Simulation summary

With rVV10, we obtain for UCuSn [P63/mmc] an electronic DOS in a window of about ±0.4 eV centered on the Fermi energy of 1.310 states/eV per atom, a spin polarisation near the Fermi level of 37.55 % and a largest atomic spin magnetic moment of 2.127 Bohr magnetons. With SOGGA, we obtain for AgCuIn<sub>2</sub> [P-6m2, no. 187] an electronic DOS in a window of about ±0.4 eV centered on the Fermi energy of 0.319 states/eV per atom. With HSE06 hybrid DFT, we obtain for La<sub>2</sub>NiPtCu<sub>4</sub> [Pm, no. 6] (1:1 superlattice) an electronic DOS in a window of about ±0.4 eV centered on the Fermi energy of 0.378 states/eV per atom. With DFT (PBEsol), we obtain for aluminum diboride [P6/mmm, no. 191] an electronic DOS in a window of about ±0.4 eV centered on the Fermi energy of 0.126 states/eV per atom. With r²SCAN+SOC, we obtain for EuZnSi [P6<sub>3</sub>/mmc, no. 194] an electronic DOS in a window of about ±0.4 eV centered on the Fermi energy of 1.733 states/eV per atom, a largest atomic spin magnetic moment of 6.434 Bohr magnetons and a largest orbital moment magnitude on any atom of 0.421 Bohr magnetons. With r2SCAN meta-GGA, we obtain for TaCo<sub>2</sub> [Cmmm, no. 65] an electronic DOS in a window of about ±0.4 eV centered on the Fermi energy of 0.589 states/eV per atom. With DFT (PBEsol), we obtain for MnFeNi<sub>4</sub>GaSi [P4/mmm, no. 123] (1:1 superlattice) an electronic DOS in a window of about ±0.4 eV centered on the Fermi energy of 0.762 states/eV per atom, a spin polarisation near the Fermi level of -38.12 % and a largest atomic spin magnetic moment of 3.209 Bohr magnetons. With HSE06 hybrid DFT, we obtain for V2IrRh [Cmmm] (1 + 1 superlattice) an electronic DOS in a window of about ±0.4 eV centered on the Fermi energy of 0.238 states/eV per atom, a VRH shear modulus G of 137.1 GPa, an E<sub>VRH</sub> of 354.4 GPa, a Poisson's ratio from the Hill-averaged bulk and shear moduli of 0.292, a v<sub>L</sub> (polycrystal) of 6.144 km/s and an aggregate shear-wave velocity V<sub>S</sub> of 3.330 km/s. With r2SCAN meta-GGA, we obtain for Hf<sub>2</sub>Ti<sub>2</sub>In [Pmmm, no. 47] (1:1 superlattice) an electronic DOS in a window of about ±0.4 eV centered on the Fermi energy of 1.081 states/eV per atom. Calculations on Co<sub>6</sub>AlGa [P4/nmm, no. 129] (2:2 superlattice) with DFT-LDA yield an electronic DOS in a window of about ±0.4 eV centered on the Fermi energy of 1.451 states/eV per atom, a spin polarisation near the Fermi level of -47.03 % and a largest atomic spin magnetic moment of 1.438 Bohr magnetons. With HSEsol, we obtain for Ta<sub>3</sub>Nb<sub>3</sub>Te<sub>2</sub> [R32, no. 155] (1:1 superlattice) an electronic DOS in a window of about ±0.4 eV centered on the Fermi energy of 0.401 states/eV per atom. With WC, we obtain for CoSnPb [P4/mbm] (1 + 1 superlattice) an electronic DOS in a window of about ±0.4 eV centered on the Fermi energy of 0.786 states/eV per atom. With DFT-LDA, we obtain for MoCr<sub>5</sub>AlGa [Pmm2, no. 25] (1:1 superlattice) an electronic DOS in a window of about ±0.4 eV centered on the Fermi energy of 0.663 states/eV per atom. With SCAN, we obtain for CaHfSb<sub>2</sub> [R-3m, no. 166] an electronic DOS in a window of about ±0.4 eV centered on the Fermi energy of 0.221 states/eV per atom. With r²SCAN+SOC, we obtain for GdGa<sub>2</sub> [P6/mmm, no. 191] an electronic DOS in a window of about ±0.4 eV centered on the Fermi energy of 0.397 states/eV per atom, a largest atomic spin magnetic moment of 6.842 Bohr magnetons and a largest orbital moment magnitude on any atom of 0.017 Bohr magnetons. Calculations on Cr<sub>4</sub>Ga [I4/m, no. 87] with r²SCAN-L yield an electronic DOS in a window of about ±0.4 eV centered on the Fermi energy of 0.694 states/eV per atom.